Be5B12 (R3m); SCAN; volume 7.5 Å³/atom